Formula & System & Functional & Remark & Result \\
\hline
clean (100)-oriented TiN surface & reaction benzaldehyde → C7H5O* + H* (by C-H scission, on the surface's metal atoms), 1.16 nm² cell, gas at 10 Pa & transition-state theory on r2SCAN+rVV10 & this method missed its lab check on sticking probabilities; assumes that the H is carried off; the product is barely a minimum & log10(r$_{net}$ / s⁻¹) per site at 150 °C, competing reactions neglected -8.4; log10(r$_{net}$ / s⁻¹) per site at 250 °C, competing reactions neglected -4.2; log10(r$_{net}$ / s⁻¹) per site at 350 °C, competing reactions neglected -1.3; log10(r$_{net}$ / s⁻¹) per site at 450 °C, competing reactions neglected 0.7 \\
amorphous Si3N4 with 4.3 NH2 and 4.3 NH per nm², carrying the product of N-H* + Ru(EtCp)(dmpd) → N-Ru(EtCp)* + Hdmpd & reaction Ru(EtCp)* + H2 → RuH(EtCp)* + H* (with that H on an atom that held the fragment), 1.16 nm² cell, gas at 10 Pa & transition-state theory on r2SCAN+rVV10 & not checked against measurements; a higher saddle may lie on the way; an unconfirmed saddle; from a constrained structure, not a true saddle; includes a rearrangement of the surface; its edge-sharing tetrahedra may be unusually reactive; one patch of a glass that a learned potential made; the precursor's own reaction is doubtful; the product can fall back, so it assumes a further step that takes 1 s; the reference surface relaxed to a lower form; the slab has a lower form & log10(r$_{net}$ / s⁻¹) per site at 150 °C, competing reactions neglected -8.9; log10(r$_{net}$ / s⁻¹) per site at 250 °C, competing reactions neglected -9.3; log10(r$_{net}$ / s⁻¹) per site at 350 °C, competing reactions neglected -9.5; log10(r$_{net}$ / s⁻¹) per site at 450 °C, competing reactions neglected -9.7 \\
amorphous SiO2 with 4.1 OH per nm² & reaction O-H* + Ru(PhEt)(Et-chd) → O-Ru(PhEt)(Et-chd·H)* (Ru(PhEt)(Et-chd) = (1-ethyl-1,4-cyclohexadiene)(ethylbenzene)ruthenium) at a full inhibitor layer of bis(dimethylamino)dimethylsilane (bound by SiMe2(NMe2)2 + H* → SiC4H12N* + C2H7N; 2.1 per nm²), less one molecule per cell,, 1.45 nm² cell, gas at 10 Pa & transition-state theory on r2SCAN+rVV10 & not checked against measurements; a spectator ligand has slipped on or left its metal; one patch of a glass that a learned potential made; the product can fall back, so it assumes a further step that takes 1 s; the reference layer relaxed to a lower form; the slab has a lower form; with estimated vibrations & log10(r$_{net}$ / s⁻¹) per site at 150 °C, competing reactions neglected -16.4; log10(r$_{net}$ / s⁻¹) per site at 250 °C, competing reactions neglected -16.4; log10(r$_{net}$ / s⁻¹) per site at 350 °C, competing reactions neglected -16.4 \\
bare ruthenium(0001) & reaction Mo(NMe2)4 → Mo(NMe2)3* + NMe2* (Mo(NMe2)4 = tetrakis(dimethylamido)molybdenum), 1.01 nm² cell, gas at 10 Pa & transition-state theory on rev-vdW-DF2//r2SCAN+rVV10 & this method missed its lab check on sticking probabilities; a structure isn't fully relaxed; crowded by its periodic images; the path was followed in a higher electronic state; with estimated vibrations & log10(r$_{net}$ / s⁻¹) per site at 150 °C, competing reactions neglected 4.2; log10(r$_{net}$ / s⁻¹) per site at 250 °C, competing reactions neglected 4.1; log10(r$_{net}$ / s⁻¹) per site at 350 °C, competing reactions neglected 4.1; log10(r$_{net}$ / s⁻¹) per site at 450 °C, competing reactions neglected 4.1 \\
amorphous MoO$_{3}$ with 4.1 OH/nm² (model of the native oxide on Mo) & reaction O-H* + MoO2Cl2 → O-MoO2Cl* + HCl at a full inhibitor layer of (dimethylamino)trimethylsilane (bound by SiMe3(NMe2) + H* → SiC3H9* + C2H7N; 2.7 per nm²), 1.46 nm² cell, gas at 10 Pa & transition-state theory on HSE06-D3(BJ)//r2SCAN+rVV10 & not checked against measurements; a surface atom is drawn up, over an unknown barrier; from a constrained structure, not a true saddle; one patch of a glass that a learned potential made; the products lie above the transition state; with estimated vibrations & log10(r$_{net}$ / s⁻¹) per site at 250 °C, competing reactions neglected 0.4; log10(r$_{net}$ / s⁻¹) per site at 400 °C, competing reactions neglected 0.0; log10(r$_{net}$ / s⁻¹) per site at 550 °C, competing reactions neglected -0.1 \\
bare tungsten(110) & reaction WCl5 → WCl4* + Cl* at a full inhibitor layer of bis(dimethylamino)dimethylsilane (bound by SiMe2(NMe2)2 → SiC4H12N* + C2H6N*; 1.3 per nm²), less one molecule per cell,, 1.48 nm² cell, gas at 10 Pa & transition-state theory on rev-vdW-DF2//r2SCAN+rVV10 & not checked against measurements; from a constrained structure, not a true saddle; other bonds change too; with estimated vibrations & log10(r$_{net}$ / s⁻¹) per site at 250 °C, competing reactions neglected 4.1; log10(r$_{net}$ / s⁻¹) per site at 400 °C, competing reactions neglected 4.0; log10(r$_{net}$ / s⁻¹) per site at 550 °C, competing reactions neglected 4.0 \\
a-Al$_{2}$O$_{3}$ with a surface OH coverage of 7.2 per nm² & reaction Mo(CO)6 → Mo(CO)5* + CO at a full inhibitor layer of benzenethiol (bound by PhSH + OH* → C6H5S* + H2O; 2.7 per nm²), less one molecule per cell,, 1.11 nm² cell, gas at 10 Pa & transition-state theory on ωB97M-V//r2SCAN+rVV10 & not checked against measurements; one patch of a glass that a learned potential made; the slab has a lower form; with estimated vibrations & log10(r$_{net}$ / s⁻¹) per site at 150 °C, competing reactions neglected -10.7; log10(r$_{net}$ / s⁻¹) per site at 250 °C, competing reactions neglected -8.8; log10(r$_{net}$ / s⁻¹) per site at 350 °C, competing reactions neglected -7.5 \\
a-HfO$_{2}$ with a surface OH coverage of 6.7 per nm² & reaction O-H* + HfI4 → O-HfI3* + HI at a full inhibitor layer of bis(dimethylamino)dimethylsilane (bound by SiMe2(NMe2)2 + H* → SiC4H12N* + C2H7N; 1.7 per nm²), less one molecule per cell,, 1.19 nm² cell, gas at 10 Pa & transition-state theory on HSE06-D3(BJ)//r2SCAN+rVV10 & not checked against measurements; from a constrained structure, not a true saddle; one patch of a glass that a learned potential made; other bonds change too; the top may be a constrained point on the way into the layer; with estimated vibrations & log10(r$_{net}$ / s⁻¹) per site at 150 °C, competing reactions neglected 4.0; log10(r$_{net}$ / s⁻¹) per site at 250 °C, competing reactions neglected 3.9; log10(r$_{net}$ / s⁻¹) per site at 350 °C, competing reactions neglected 3.9 \\
bare platinum(111) & reaction [C2H5O]* + Ru(tmm)(CO)3 → [C2H5O]Ru(tmm)(CO)2* + CO (Ru(tmm)(CO)3 = tricarbonyl(trimethylenemethane)ruthenium) at a full inhibitor layer of ethanol (bound by EtOH → C2H5O* + ½ H2; 4.2 per nm²), less one molecule per cell,, 1.67 nm² cell, gas at 10 Pa & transition-state theory on r2SCAN+rVV10 & not checked against measurements; with estimated vibrations & log10(r$_{net}$ / s⁻¹) per site at 150 °C, competing reactions neglected -13.2; log10(r$_{net}$ / s⁻¹) per site at 250 °C, competing reactions neglected -11.0; log10(r$_{net}$ / s⁻¹) per site at 350 °C, competing reactions neglected -9.5 \\
bare copper(111) & reaction Mo(MeCp)(CO)2(NO) → O* + C8H7MoNO2* (Mo(MeCp)(CO)2(NO) = dicarbonyl(methylcyclopentadienyl)(nitrosyl)molybdenum), 0.88 nm² cell, gas at 10 Pa & transition-state theory on optB88-vdW//r2SCAN+rVV10 & r2SCAN+rVV10 missed its lab check on sticking probabilities; with estimated vibrations & log10(r$_{net}$ / s⁻¹) per site at 150 °C, competing reactions neglected -1.7; log10(r$_{net}$ / s⁻¹) per site at 250 °C, competing reactions neglected -1.8; log10(r$_{net}$ / s⁻¹) per site at 350 °C, competing reactions neglected -1.9; log10(r$_{net}$ / s⁻¹) per site at 450 °C, competing reactions neglected -3.1 \\
bare cobalt(0001) & reaction HfCp(OMe)3 → Hf(C5H5)(OMe)2* + OMe* (HfCp(OMe)3 = (cyclopentadienyl)trimethoxohafnium), 0.84 nm² cell, gas at 10 Pa & transition-state theory on r2SCAN+rVV10 & this method missed its lab check on sticking probabilities; crowded by its periodic images; the product can fall back, so it assumes a further step that takes 1 s & log10(r$_{net}$ / s⁻¹) per site at 150 °C, competing reactions neglected -0.7; log10(r$_{net}$ / s⁻¹) per site at 250 °C, competing reactions neglected -0.6; log10(r$_{net}$ / s⁻¹) per site at 350 °C, competing reactions neglected -1.6; log10(r$_{net}$ / s⁻¹) per site at 450 °C, competing reactions neglected -3.7 \\
amorphous Si$_{2}$N$_{2}$O functionalized with NH$_{2}$ at 1.7/nm², OH at 3.4/nm² and NH at 3.4/nm² & reaction O-H* + AsH3 → O-AsH2* + H2, 1.18 nm² cell, gas at 10 Pa & transition-state theory on r2SCAN+rVV10 & this method missed its lab check on sticking probabilities; its edge-sharing tetrahedra may be unusually reactive; one patch of a glass that a learned potential made; the slab has a lower form; with estimated vibrations & log10(r$_{net}$ / s⁻¹) per site at 150 °C, competing reactions neglected -25.6; log10(r$_{net}$ / s⁻¹) per site at 250 °C, competing reactions neglected -20.5; log10(r$_{net}$ / s⁻¹) per site at 350 °C, competing reactions neglected -17.1; log10(r$_{net}$ / s⁻¹) per site at 450 °C, competing reactions neglected -14.6 \\
Si(100)-(2×1), with one H on each dimer atom & reaction Si-H* + AsH3 → Si-AsH2* + H2, 1.18 nm² cell, gas at 10 Pa & transition-state theory on ωB97M-V//r2SCAN+rVV10 & r2SCAN+rVV10 missed its lab check on sticking probabilities; with estimated vibrations & log10(r$_{net}$ / s⁻¹) per site at 150 °C, competing reactions neglected -24.3; log10(r$_{net}$ / s⁻¹) per site at 250 °C, competing reactions neglected -19.4; log10(r$_{net}$ / s⁻¹) per site at 350 °C, competing reactions neglected -16.0; log10(r$_{net}$ / s⁻¹) per site at 450 °C, competing reactions neglected -13.5 \\
a-TiO$_{2}$ with a surface OH coverage of 4.1 per nm² & reaction O-H* + Hf(NMe2)4 → O-Hf(NMe2)3* + HNMe2 (Hf(NMe2)4 = tetrakis(dimethylamido)hafnium) at a full inhibitor layer of (dimethylamino)trimethylsilane (bound by SiMe3(NMe2) + H* → SiC3H9* + C2H7N; 3.4 per nm²), less one molecule per cell,, 1.46 nm² cell, gas at 10 Pa & transition-state theory on HSE06-D3(BJ)//r2SCAN+rVV10 & not checked against measurements; one patch of a glass that a learned potential made; with estimated vibrations & log10(r$_{net}$ / s⁻¹) per site at 150 °C, competing reactions neglected 3.8; log10(r$_{net}$ / s⁻¹) per site at 250 °C, competing reactions neglected 2.0; log10(r$_{net}$ / s⁻¹) per site at 350 °C, competing reactions neglected 0.7 \\
Si0.5Ge0.5(100)-(2×1), with one H on each dimer atom & reaction Si-H* + PCl3 → Si-Cl* + PHCl2, 1.22 nm² cell, gas at 10 Pa & transition-state theory on rev-vdW-DF2//r2SCAN+rVV10 & this method missed its lab check on sticking probabilities; one random arrangement of the alloy; the saddle covers only part of the step; with estimated vibrations & log10(r$_{net}$ / s⁻¹) per site at 150 °C, competing reactions neglected -10.6; log10(r$_{net}$ / s⁻¹) per site at 250 °C, competing reactions neglected -8.6; log10(r$_{net}$ / s⁻¹) per site at 350 °C, competing reactions neglected -7.1; log10(r$_{net}$ / s⁻¹) per site at 450 °C, competing reactions neglected -6.1 \\
a-Ta$_{2}$O$_{5}$ with a surface OH coverage of 4.7 per nm² & reaction O-H* + Ru(tmm)(CO)3 → O-Ru(CO)3(tmm·H)* (Ru(tmm)(CO)3 = tricarbonyl(trimethylenemethane)ruthenium) at a full inhibitor layer of aniline (bound by aniline + OH* → C6H6N* + H2O; 3.9 per nm²), less one molecule per cell,, 1.27 nm² cell, gas at 10 Pa & transition-state theory on HSE06-D3(BJ)//r2SCAN+rVV10 & not checked against measurements; one patch of a glass that a learned potential made; the product can fall back, so it assumes a further step that takes 1 s; the slab has a lower form; with estimated vibrations & log10(r$_{net}$ / s⁻¹) per site at 150 °C, competing reactions neglected -9.0; log10(r$_{net}$ / s⁻¹) per site at 250 °C, competing reactions neglected -9.7; log10(r$_{net}$ / s⁻¹) per site at 350 °C, competing reactions neglected -10.4 \\